DFT results

- P63/mmc Tc(10-11) on I4/m Ga2Te5(101): r2SCAN+rVV10 (remark: this method failed a lab check: work of separation) W_sep 3.40 J/m^2
- W₅Si₃ (100)/AlB2-type YSi₂ (112̄0) interface: r2SCAN+rVV10 W_sep 2.24 J/m^2, closest atomic contact across the interface 2.44 angstrom, contact potential Vc 0.655 eV
- Si₂N₂O (010)/CdTe (100) interface: r2SCAN+rVV10 W_sep 1.15 J/m^2, closest atomic contact across the interface 2.26 angstrom, interface dipole potential 0.450 eV
- Fd-3m YPt2(110) on Im-3m K(110): r2SCAN+rVV10 W_sep 1.21 J/m^2, closest atomic contact across the interface 3.33 angstrom, contact potential Vc 2.14 eV
- BaH₂ (001)/K₂SnCl₆ (111) interface: r2SCAN+rVV10 W_sep 0.367 J/m^2, closest atomic contact across the interface 2.60 angstrom, interface dipole potential -0.334 eV
- WSe₂ (0001)/SnS₂ (0001) interface: r2SCAN+rVV10 W_sep 0.279 J/m^2, closest atomic contact across the interface 3.53 angstrom, interface dipole potential -0.218 eV
- Fm-3m Pt(110) on P4/mbm Nb3B2(110), fit 2: r2SCAN+rVV10 W_sep 5.79 J/m^2, closest atomic contact across the interface 2.20 angstrom, contact potential Vc 1.72 eV
- Pnnm PtO2(110) on I41/amd ScVO4(110): r2SCAN+rVV10 W_sep 1.37 J/m^2, closest atomic contact across the interface 2.00 angstrom, interface dipole potential 0.567 eV